[HSE06] hexagonal GaN, Ag_{i}, charge +2, spin 1/2, about Cs symmetry, nucleus: Ag with 5 N at 2.07 to 2.45 Å and 5 Ga at 2.35 to 2.57 Å, part of the defect, 2.07 Å from the atom with the most spin (remark: transition-metal guests' couplings missed their lab check; the orbital term is left out, and may be large): isotropic hyperfine coupling constant of ¹⁰⁷Ag = -26.0 MHz, (A_∥ − A_iso)/2 for ¹⁰⁷Ag = -16.2 MHz
[r²SCAN] additional titanium atom in the amorphous Si2N2O matrix, charge state +1, E_F at midgap, averaged over the lowest-energy site of each cell (remark: not checked against measurements; a learned potential made the glass; the guest binds to a flaw of the glass in some cells; the glass settled further in some cells): solution energy relative to bulk Ti = -0.76 eV, incorporation energy relative to an isolated Ti atom = -5.40 eV
[r2SCAN ΔSCF on HSE06 geometries] pseudomorphic Al0.25Ga0.75N on GaN(0001), Ga atom (bonded to 3 N at 1.93 Å; 2.0 Å from the defect's centre; 6.2 Å into the GaN from the interface at the Ga face (0001) of GaN) at an N vacancy (charge +1; 6.2 Å into the GaN from the interface at the N face (000-1) of GaN) in a stack (remark: atoms' shifts narrowly missed their lab check; one small model of the interface; the alloy is an ordered stand-in): XPS binding-energy shift of Ga 2p from the same atom's defect-free value = 0.54 eV
[r²SCAN] TaB2 (space group P6/mmm, hexagonal), added Mo atom, having replaced one B by kick-out, that B pushed off its site: local magnetic moment on Mo = 0 μB, relaxation volume ΔV_rel = 27.9 Å³, d_min(Mo-B) = 2.01 Å
[rev-vdW-DF2//r2SCAN+rVV10] LaF3(0001), ligand transfer F* + SiHCl(CH3)2 → Cl* + SiHF(CH3)2, which hands Cl to a top La atom (originally bonded to 9 F), surface area of 1.33 nm² per cell (remark: not checked against measurements): energy of the most strongly bound state found relative to the separated reactants = -1.09 eV, energy of the separated products relative to the most strongly bound state found = 0.63 eV
[TASK] interstitial H atom near the interface of Al0.5Ga0.5N strained in-plane to GaN(0001), 2.4 Å into the Al0.5Ga0.5N from interface 1, the Ga face, (0001), of GaN against Al0.5Ga0.5N, bonded to 1 N at charge +1, bonded to 1 Al + 2 Ga at charge -1 (remark: one site in one model; one charge is only metastable; the same calculation in HSE06 missed its lab check): +1/0 CTL relative to the GaN VBM = 3.24 eV
[r2SCAN on HSE06 geometries] 3C-SiC, B_{Si}-V_{Si} complex, 3C, q = -1, S = 1, approx. Cs point group (remark: such values missed their lab check; the ground state is unsure; may be spin-contaminated; not corrected for spin contamination; values under 150 MHz may be the supercell's): spin-spin contribution to the zero-field splitting D = 4744 MHz, spin-spin ZFS parameter abs(E_SS) = 41 MHz
[PBEsol] SrZrO3 perovskite (2 Y_Sr + 1 Sr vacancy per 8 f.u.), lowest-energy configuration found, zero stress, space group Pm, pseudocubic axes a ≤ b ≤ c, single-domain response at 0 K and constant strain (remark: the same calculation in r2SCAN+rVV10 missed its lab check; the cell is polar, so this may be a frozen ferroelectric's response): average static dielectric constant = 30.3, a-axis static dielectric constant = 33.9, static relative permittivity along the b axis = 29.6, c-axis static dielectric constant = 27.5
[r²SCAN] F interface diffusion at the W(110) ∥ TiN(111) CSL interface (N termination), 14:13 lattice match, 0.8° rotation, strains of 0.8% and -2.2% in TiN (remark: this method missed its lab check; an idealized interface; metastable, as the host can rebuild around the defect): relative energy of interstitial F, referenced to the most stable F state there = 1.26 eV
[r²SCAN] InGaZnO4 (space group P2/m, monoclinic), Hf_{In}-W_{In} complex, with cation order, pair on In (6×O, ⟨d⟩ = 2.19 Å) and In (6×O, ⟨d⟩ = 2.19 Å), m = 1 μB (q = +3), 2 μB (q = +2), metastable structure for q = +2 (remark: the pair isn't bound at some charges; such values missed their lab check): Franck–Condon relaxation energy in charge state +3 after a vertical transition from charge state +2 = 0.86 eV, Huang–Rhys S of the final charge state +3 after a vertical transition at the geometry of charge state +2 = 36, effective vibrational energy ħΩ of the charge +3 state along the +3/+2 configuration coordinate = 19 meV, effective vibrational energy ħΩ of the charge +2 state along the +3/+2 configuration coordinate = 21 meV, emission FWHM at 0 K for hole capture in charge state +2 = 0.38 eV
[r2SCAN+rVV10] bare Ta(110), surface Ta atom (bonded to 10 Ta, and to W and 2 Cl of the adsorbate; level with the adsorbate-free surface's top heavy atom; one of 4 alike) beside the adsorbed product of the step WCl5 → WCl4* + Cl*, coverage 0.81 per nm² (remark: the product may have lower forms): shortest Ta–Ta bond length = 2.75 Å, maximum bond distance r_max(Ta–Ta) = 3.50 Å, substrate–adsorbate bond distance d(Ta–W) = 2.59 Å, d_min(Ta_surf–Cl_ads) = 2.75 Å, d_max(Ta–Cl) to the adsorbate = 2.80 Å
[optB88-vdW//rev-vdW-DF2] surface reaction RuOF4_ads → RuOF3_ads + F_ads on Ru(0001) with 4.9 × 10¹⁴ cm⁻² of preadsorbed C2H5, in-plane cell area 1.02 nm² (remark: the same calculation in rev-vdW-DF2 missed its lab check on clean surfaces' barriers; the layer has a lower arrangement that the search missed; the layer rearranges into a higher form than its reference, and a lower one may exist; the search may have missed a lower arrangement of the layer; the barrier may be far too high, as the top wasn't joined to the reactant; no saddle, as the path falls straight to the products): forward barrier on the proposed reaction coordinate, measured from the adsorbed reactant = 0.34 eV
[PBEsol ΔSCF on r2SCAN geometries] HfZrO4 (space group Pc), La on Zr's site next to a vacancy of O, polar orthorhombic phase, Hf and Zr in alternate (001) planes, charge -3, on the O site with 2 Zr at 2.04 to 2.16 Å and 1 Hf at 2.13 Å, atom: Zr with 6 O at 2.11 to 2.35 Å, 2.1 Å from the defect (remark: such values missed their lab check, which had only other elements): Zr 3d XPS chemical shift relative to the defect-free host = -2.31 eV
[LDA] single layer of SnS-type GeTe, relaxed from a polar initial structure (remark: not checked against measurements): E_v vs. top-surface vacuum level = -4.225 eV, CBM energy referenced to the top-surface vacuum level = -3.646 eV
[ωB97M-V//ωB97X-D3(BJ)] gas-phase reaction Cu(Me-amd) + CH3 → Cu(CH3NC(CH3)NCH2) + CH4, Me-amd: N,N'-dimethylacetamidinate (remark: this method missed its lab check on activation energies): H(TS) − H(separated reactants) at 298 K on the doublet (S = 1/2) surface = -24.6 kJ mol⁻¹
[DD-RSH-CAM] WO3 (space group P21/c, monoclinic), Fe_{i} (remark: a lower state may be missing; a further charge may be stable; a charge may not be stable; this method missed its lab check): most positive thermodynamically stable charge state = 6 e, lowest value of q among the stable charge states = 0.00 e